Simulation summary

When ZrSnTe (P4/nmm) (face: (0 0 1)) is calculated with a learned potential, on slabs that it relaxed and DFT didn't, the average surface energy of the equilibrium crystal shape from slabs relaxed with a machine-learned potential rather than DFT is 0.87 J m-2, the Wulff area fraction of the main facet family from slabs relaxed with a machine-learning potential but not with DFT is 44 %, the flatness of the Wulff construction from slabs optimized with a machine-learned interatomic potential and not with DFT is 1.54, the Wulff shape elongation (MLIP-relaxed slabs, no DFT relaxation) is 1, the ECS sphericity from MLFF-relaxed slabs without DFT relaxation is 0.89 and the area fraction of {001} facets in the Wulff shape (MLIP-relaxed slabs, no DFT relaxation) is 37 %.
We ran a learned potential, on slabs that it relaxed and DFT didn't on alpha-yttrium fluorosulfide and found that its average surface energy of the equilibrium crystal shape from slabs relaxed with a machine-learned potential rather than DFT is 0.88 J m-2, its Wulff area fraction of the main facet family from slabs relaxed with a machine-learning potential but not with DFT is 48 %, its flatness of the Wulff construction from slabs optimized with a machine-learned interatomic potential and not with DFT is 1.26, its Wulff shape elongation (MLIP-relaxed slabs, no DFT relaxation) is 1 and its ECS sphericity from MLFF-relaxed slabs without DFT relaxation is 0.91.
We ran a learned potential, on slabs that it relaxed and DFT didn't on rutile magnesium fluoride (P42/mnm) and found that its average surface energy of the equilibrium crystal shape from slabs relaxed with a machine-learned potential rather than DFT is 0.85 J m-2, its Wulff area fraction of the main facet family from slabs relaxed with a machine-learning potential but not with DFT is 46 %, its flatness of the Wulff construction from slabs optimized with a machine-learned interatomic potential and not with DFT is 1, its Wulff shape elongation (MLIP-relaxed slabs, no DFT relaxation) is 1.11 and its ECS sphericity from MLFF-relaxed slabs without DFT relaxation is 0.92.
We ran a learned potential, on slabs that it relaxed and DFT didn't on ordered Cs0.5Na0.5BeP (P-3m1) (face: (0 0 1)) and found that its average surface energy of the equilibrium crystal shape from slabs relaxed with a machine-learned potential rather than DFT is 0.59 J m-2, its Wulff area fraction of the main facet family from slabs relaxed with a machine-learning potential but not with DFT is 51 %, its flatness of the Wulff construction from slabs optimized with a machine-learned interatomic potential and not with DFT is 1.21, its Wulff shape elongation (MLIP-relaxed slabs, no DFT relaxation) is 1, its ECS sphericity from MLFF-relaxed slabs without DFT relaxation is 0.93 and its area fraction of {001} facets in the Wulff shape (MLIP-relaxed slabs, no DFT relaxation) is 25 %.
We ran a learned potential, on slabs that it relaxed and DFT didn't on TmS2 (thulium disulfide) (P21/c) and found that its average surface energy of the equilibrium crystal shape from slabs relaxed with a machine-learned potential rather than DFT is 0.81 J m-2, its Wulff area fraction of the main facet family from slabs relaxed with a machine-learning potential but not with DFT is 38 %, its flatness of the Wulff construction from slabs optimized with a machine-learned interatomic potential and not with DFT is 1.05, its Wulff shape elongation (MLIP-relaxed slabs, no DFT relaxation) is 1.06 and its ECS sphericity from MLFF-relaxed slabs without DFT relaxation is 0.91.
We ran a learned potential, on slabs that it relaxed and DFT didn't on LiGdO2 (R-3m) (face: (0 0 1)) and found that its average surface energy of the equilibrium crystal shape from slabs relaxed with a machine-learned potential rather than DFT is 0.93 J m-2, its Wulff area fraction of the main facet family from slabs relaxed with a machine-learning potential but not with DFT is 43 %, its flatness of the Wulff construction from slabs optimized with a machine-learned interatomic potential and not with DFT is 1, its Wulff shape elongation (MLIP-relaxed slabs, no DFT relaxation) is 1.03, its ECS sphericity from MLFF-relaxed slabs without DFT relaxation is 0.91 and its area fraction of {001} facets in the Wulff shape (MLIP-relaxed slabs, no DFT relaxation) is 21 %.
When EuScF5 (Immm) is calculated with a learned potential, on slabs that it relaxed and DFT didn't, the average surface energy of the equilibrium crystal shape from slabs relaxed with a machine-learned potential rather than DFT is 0.54 J m-2, the Wulff area fraction of the main facet family from slabs relaxed with a machine-learning potential but not with DFT is 45 %, the flatness of the Wulff construction from slabs optimized with a machine-learned interatomic potential and not with DFT is 1.11, the Wulff shape elongation (MLIP-relaxed slabs, no DFT relaxation) is 1.17 and the ECS sphericity from MLFF-relaxed slabs without DFT relaxation is 0.90.
We ran a learned potential, on slabs that it relaxed and DFT didn't on Mg2Ir5B2As (P4/mbm) and found that its average surface energy of the equilibrium crystal shape from slabs relaxed with a machine-learned potential rather than DFT is 2.01 J m-2, its Wulff area fraction of the main facet family from slabs relaxed with a machine-learning potential but not with DFT is 36 %, its flatness of the Wulff construction from slabs optimized with a machine-learned interatomic potential and not with DFT is 1, its Wulff shape elongation (MLIP-relaxed slabs, no DFT relaxation) is 1.08 and its ECS sphericity from MLFF-relaxed slabs without DFT relaxation is 0.95.
When Ti2Hg2O (P-3m1) (face: (0 0 1)) is calculated with a learned potential, on slabs that it relaxed and DFT didn't, the average surface energy of the equilibrium crystal shape from slabs relaxed with a machine-learned potential rather than DFT is 1.25 J m-2, the Wulff area fraction of the main facet family from slabs relaxed with a machine-learning potential but not with DFT is 24 %, the flatness of the Wulff construction from slabs optimized with a machine-learned interatomic potential and not with DFT is 1, the Wulff shape elongation (MLIP-relaxed slabs, no DFT relaxation) is 1.04, the ECS sphericity from MLFF-relaxed slabs without DFT relaxation is 0.93 and the area fraction of {001} facets in the Wulff shape (MLIP-relaxed slabs, no DFT relaxation) is 18 %.
We ran a learned potential, on slabs that it relaxed and DFT didn't on NdAuO2 (P63/mmc) and found that its average surface energy of the equilibrium crystal shape from slabs relaxed with a machine-learned potential rather than DFT is 0.96 J m-2, its Wulff area fraction of the main facet family from slabs relaxed with a machine-learning potential but not with DFT is 49 %, its flatness of the Wulff construction from slabs optimized with a machine-learned interatomic potential and not with DFT is 1, its Wulff shape elongation (MLIP-relaxed slabs, no DFT relaxation) is 1.91 and its ECS sphericity from MLFF-relaxed slabs without DFT relaxation is 0.88.
When TmGaO3 (P63cm) is calculated with a learned potential, on slabs that it relaxed and DFT didn't, the average surface energy of the equilibrium crystal shape from slabs relaxed with a machine-learned potential rather than DFT is 1.30 J m-2, the Wulff area fraction of the main facet family from slabs relaxed with a machine-learning potential but not with DFT is 72 %, the flatness of the Wulff construction from slabs optimized with a machine-learned interatomic potential and not with DFT is 1, the Wulff shape elongation (MLIP-relaxed slabs, no DFT relaxation) is 2.12 and the ECS sphericity from MLFF-relaxed slabs without DFT relaxation is 0.86.
We ran a learned potential, on slabs that it relaxed and DFT didn't on Zn (zinc) (P-3m1) (face: (0 0 1)) and found that its average surface energy of the equilibrium crystal shape from slabs relaxed with a machine-learned potential rather than DFT is 0.73 J m-2, its Wulff area fraction of the main facet family from slabs relaxed with a machine-learning potential but not with DFT is 38 %, its flatness of the Wulff construction from slabs optimized with a machine-learned interatomic potential and not with DFT is 1.44, its Wulff shape elongation (MLIP-relaxed slabs, no DFT relaxation) is 1, its ECS sphericity from MLFF-relaxed slabs without DFT relaxation is 0.86 and its area fraction of {001} facets in the Wulff shape (MLIP-relaxed slabs, no DFT relaxation) is 38 %.
We ran a learned potential, on slabs that it relaxed and DFT didn't on BaPtP (P213) (face: (1 1 0)) and found that its average surface energy of the equilibrium crystal shape from slabs relaxed with a machine-learned potential rather than DFT is 0.95 J m-2, its Wulff area fraction of the main facet family from slabs relaxed with a machine-learning potential but not with DFT is 53 %, its flatness of the Wulff construction from slabs optimized with a machine-learned interatomic potential and not with DFT is 1, its Wulff shape elongation (MLIP-relaxed slabs, no DFT relaxation) is 1, its ECS sphericity from MLFF-relaxed slabs without DFT relaxation is 0.96 and its area fraction of {110} facets in the Wulff shape (MLIP-relaxed slabs, no DFT relaxation) is 53 %.
When ScNbO4 (P-1) is calculated with a learned potential, on slabs that it relaxed and DFT didn't, the average surface energy of the equilibrium crystal shape from slabs relaxed with a machine-learned potential rather than DFT is 0.74 J m-2, the Wulff area fraction of the main facet family from slabs relaxed with a machine-learning potential but not with DFT is 35 %, the flatness of the Wulff construction from slabs optimized with a machine-learned interatomic potential and not with DFT is 1.01, the Wulff shape elongation (MLIP-relaxed slabs, no DFT relaxation) is 1.96 and the ECS sphericity from MLFF-relaxed slabs without DFT relaxation is 0.84.
When MgNbF6 (P4/m) is calculated with a learned potential, on slabs that it relaxed and DFT didn't, the average surface energy of the equilibrium crystal shape from slabs relaxed with a machine-learned potential rather than DFT is 0.25 J m-2, the Wulff area fraction of the main facet family from slabs relaxed with a machine-learning potential but not with DFT is 66 %, the flatness of the Wulff construction from slabs optimized with a machine-learned interatomic potential and not with DFT is 1, the Wulff shape elongation (MLIP-relaxed slabs, no DFT relaxation) is 1.35 and the ECS sphericity from MLFF-relaxed slabs without DFT relaxation is 0.88.
We ran a learned potential, on slabs that it relaxed and DFT didn't on HoOF (R-3m) and found that its average surface energy of the equilibrium crystal shape from slabs relaxed with a machine-learned potential rather than DFT is 0.74 J m-2, its Wulff area fraction of the main facet family from slabs relaxed with a machine-learning potential but not with DFT is 59 %, its flatness of the Wulff construction from slabs optimized with a machine-learned interatomic potential and not with DFT is 1.57, its Wulff shape elongation (MLIP-relaxed slabs, no DFT relaxation) is 1 and its ECS sphericity from MLFF-relaxed slabs without DFT relaxation is 0.82.
When Lu2O2Te (P-3m1) is calculated with a learned potential, on slabs that it relaxed and DFT didn't, the average surface energy of the equilibrium crystal shape from slabs relaxed with a machine-learned potential rather than DFT is 0.66 J m-2, the Wulff area fraction of the main facet family from slabs relaxed with a machine-learning potential but not with DFT is 90 %, the flatness of the Wulff construction from slabs optimized with a machine-learned interatomic potential and not with DFT is 1, the Wulff shape elongation (MLIP-relaxed slabs, no DFT relaxation) is 1.4 and the ECS sphericity from MLFF-relaxed slabs without DFT relaxation is 0.81.
When Na2ZrAs2 (P-3m1) (face: (0 0 1)) is calculated with a learned potential, on slabs that it relaxed and DFT didn't, the average surface energy of the equilibrium crystal shape from slabs relaxed with a machine-learned potential rather than DFT is 0.33 J m-2, the Wulff area fraction of the main facet family from slabs relaxed with a machine-learning potential but not with DFT is 49 %, the flatness of the Wulff construction from slabs optimized with a machine-learned interatomic potential and not with DFT is 2.1, the Wulff shape elongation (MLIP-relaxed slabs, no DFT relaxation) is 1, the ECS sphericity from MLFF-relaxed slabs without DFT relaxation is 0.79 and the area fraction of {001} facets in the Wulff shape (MLIP-relaxed slabs, no DFT relaxation) is 49 %.
We ran a learned potential, on slabs that it relaxed and DFT didn't on Eu2O2S (P-3m1) (face: (0 0 1)) and found that its average surface energy of the equilibrium crystal shape from slabs relaxed with a machine-learned potential rather than DFT is 0.84 J m-2, its Wulff area fraction of the main facet family from slabs relaxed with a machine-learning potential but not with DFT is 90 %, its flatness of the Wulff construction from slabs optimized with a machine-learned interatomic potential and not with DFT is 1, its Wulff shape elongation (MLIP-relaxed slabs, no DFT relaxation) is 1.13, its ECS sphericity from MLFF-relaxed slabs without DFT relaxation is 0.83 and its area fraction of {001} facets in the Wulff shape (MLIP-relaxed slabs, no DFT relaxation) is 10 %.
When NbPS (Immm) is calculated with a learned potential, on slabs that it relaxed and DFT didn't, the average surface energy of the equilibrium crystal shape from slabs relaxed with a machine-learned potential rather than DFT is 0.96 J m-2, the Wulff area fraction of the main facet family from slabs relaxed with a machine-learning potential but not with DFT is 56 %, the flatness of the Wulff construction from slabs optimized with a machine-learned interatomic potential and not with DFT is 1.56, the Wulff shape elongation (MLIP-relaxed slabs, no DFT relaxation) is 1.11 and the ECS sphericity from MLFF-relaxed slabs without DFT relaxation is 0.83.
We ran a learned potential, on slabs that it relaxed and DFT didn't on CuNbF6 (P312) and found that its average surface energy of the equilibrium crystal shape from slabs relaxed with a machine-learned potential rather than DFT is 0.16 J m-2, its Wulff area fraction of the main facet family from slabs relaxed with a machine-learning potential but not with DFT is 46 %, its flatness of the Wulff construction from slabs optimized with a machine-learned interatomic potential and not with DFT is 1, its Wulff shape elongation (MLIP-relaxed slabs, no DFT relaxation) is 1.08 and its ECS sphericity from MLFF-relaxed slabs without DFT relaxation is 0.92.
We ran a learned potential, on slabs that it relaxed and DFT didn't on LaSbTe (I4/mmm) (face: (0 0 1)) and found that its average surface energy of the equilibrium crystal shape from slabs relaxed with a machine-learned potential rather than DFT is 0.66 J m-2, its Wulff area fraction of the main facet family from slabs relaxed with a machine-learning potential but not with DFT is 56 %, its flatness of the Wulff construction from slabs optimized with a machine-learned interatomic potential and not with DFT is 1.4, its Wulff shape elongation (MLIP-relaxed slabs, no DFT relaxation) is 1, its ECS sphericity from MLFF-relaxed slabs without DFT relaxation is 0.87 and its area fraction of {001} facets in the Wulff shape (MLIP-relaxed slabs, no DFT relaxation) is 33 %.
When Y3Ni4I (P-6m2) is calculated with a learned potential, on slabs that it relaxed and DFT didn't, the average surface energy of the equilibrium crystal shape from slabs relaxed with a machine-learned potential rather than DFT is 0.80 J m-2, the Wulff area fraction of the main facet family from slabs relaxed with a machine-learning potential but not with DFT is 58 %, the flatness of the Wulff construction from slabs optimized with a machine-learned interatomic potential and not with DFT is 2.93, the Wulff shape elongation (MLIP-relaxed slabs, no DFT relaxation) is 1 and the ECS sphericity from MLFF-relaxed slabs without DFT relaxation is 0.77.
We ran a learned potential, on slabs that it relaxed and DFT didn't on La2H2Se (P-3m1) (face: (0 0 1)) and found that its average surface energy of the equilibrium crystal shape from slabs relaxed with a machine-learned potential rather than DFT is 0.89 J m-2, its Wulff area fraction of the main facet family from slabs relaxed with a machine-learning potential but not with DFT is 82 %, its flatness of the Wulff construction from slabs optimized with a machine-learned interatomic potential and not with DFT is 1, its Wulff shape elongation (MLIP-relaxed slabs, no DFT relaxation) is 1.1, its ECS sphericity from MLFF-relaxed slabs without DFT relaxation is 0.86 and its area fraction of {001} facets in the Wulff shape (MLIP-relaxed slabs, no DFT relaxation) is 9 %.
When BaPtF6 (barium hexafluoroplatinate) (R-3) is calculated with a learned potential, on slabs that it relaxed and DFT didn't, the average surface energy of the equilibrium crystal shape from slabs relaxed with a machine-learned potential rather than DFT is 0.45 J m-2, the Wulff area fraction of the main facet family from slabs relaxed with a machine-learning potential but not with DFT is 77 %, the flatness of the Wulff construction from slabs optimized with a machine-learned interatomic potential and not with DFT is 1, the Wulff shape elongation (MLIP-relaxed slabs, no DFT relaxation) is 2.88 and the ECS sphericity from MLFF-relaxed slabs without DFT relaxation is 0.81.
When orthorhombic barium fluoride (Pnma) is calculated with a learned potential, on slabs that it relaxed and DFT didn't, the average surface energy of the equilibrium crystal shape from slabs relaxed with a machine-learned potential rather than DFT is 0.58 J m-2, the Wulff area fraction of the main facet family from slabs relaxed with a machine-learning potential but not with DFT is 32 %, the flatness of the Wulff construction from slabs optimized with a machine-learned interatomic potential and not with DFT is 1.05, the Wulff shape elongation (MLIP-relaxed slabs, no DFT relaxation) is 1.02 and the ECS sphericity from MLFF-relaxed slabs without DFT relaxation is 0.94.
We ran a learned potential, on slabs that it relaxed and DFT didn't on Nd2O2Te (neodymium oxytelluride) (I4/mmm) and found that its average surface energy of the equilibrium crystal shape from slabs relaxed with a machine-learned potential rather than DFT is 0.90 J m-2, its Wulff area fraction of the main facet family from slabs relaxed with a machine-learning potential but not with DFT is 72 %, its flatness of the Wulff construction from slabs optimized with a machine-learned interatomic potential and not with DFT is 1.38, its Wulff shape elongation (MLIP-relaxed slabs, no DFT relaxation) is 1 and its ECS sphericity from MLFF-relaxed slabs without DFT relaxation is 0.89.
When Li2Hf5(CN2)2N6 (P-3m1) is calculated with a learned potential, on slabs that it relaxed and DFT didn't, the average surface energy of the equilibrium crystal shape from slabs relaxed with a machine-learned potential rather than DFT is 0.93 J m-2, the Wulff area fraction of the main facet family from slabs relaxed with a machine-learning potential but not with DFT is 49 %, the flatness of the Wulff construction from slabs optimized with a machine-learned interatomic potential and not with DFT is 2.14, the Wulff shape elongation (MLIP-relaxed slabs, no DFT relaxation) is 1 and the ECS sphericity from MLFF-relaxed slabs without DFT relaxation is 0.78.
We ran a learned potential, on slabs that it relaxed and DFT didn't on Hg2Ti5N4 (P-3m1) and found that its average surface energy of the equilibrium crystal shape from slabs relaxed with a machine-learned potential rather than DFT is 1.46 J m-2, its Wulff area fraction of the main facet family from slabs relaxed with a machine-learning potential but not with DFT is 65 %, its flatness of the Wulff construction from slabs optimized with a machine-learned interatomic potential and not with DFT is 1.5, its Wulff shape elongation (MLIP-relaxed slabs, no DFT relaxation) is 1 and its ECS sphericity from MLFF-relaxed slabs without DFT relaxation is 0.83.
When Tb2Mo4Al3C3 (C2/m) is calculated with a learned potential, on slabs that it relaxed and DFT didn't, the average surface energy of the equilibrium crystal shape from slabs relaxed with a machine-learned potential rather than DFT is 2.28 J m-2, the Wulff area fraction of the main facet family from slabs relaxed with a machine-learning potential but not with DFT is 31 %, the flatness of the Wulff construction from slabs optimized with a machine-learned interatomic potential and not with DFT is 1.06, the Wulff shape elongation (MLIP-relaxed slabs, no DFT relaxation) is 1.01 and the ECS sphericity from MLFF-relaxed slabs without DFT relaxation is 0.94.
When Re2Pd2Ag (P-3m1) (face: (0 0 1)) is calculated with a learned potential, on slabs that it relaxed and DFT didn't, the average surface energy of the equilibrium crystal shape from slabs relaxed with a machine-learned potential rather than DFT is 2.20 J m-2, the Wulff area fraction of the main facet family from slabs relaxed with a machine-learning potential but not with DFT is 36 %, the flatness of the Wulff construction from slabs optimized with a machine-learned interatomic potential and not with DFT is 1.48, the Wulff shape elongation (MLIP-relaxed slabs, no DFT relaxation) is 1, the ECS sphericity from MLFF-relaxed slabs without DFT relaxation is 0.90 and the area fraction of {001} facets in the Wulff shape (MLIP-relaxed slabs, no DFT relaxation) is 36 %.
When LaAl3C3 (Pm-3n) is calculated with a learned potential, on slabs that it relaxed and DFT didn't, the average surface energy of the equilibrium crystal shape from slabs relaxed with a machine-learned potential rather than DFT is 1.23 J m-2, the Wulff area fraction of the main facet family from slabs relaxed with a machine-learning potential but not with DFT is 85 %, the flatness of the Wulff construction from slabs optimized with a machine-learned interatomic potential and not with DFT is 1, the Wulff shape elongation (MLIP-relaxed slabs, no DFT relaxation) is 1 and the ECS sphericity from MLFF-relaxed slabs without DFT relaxation is 0.95.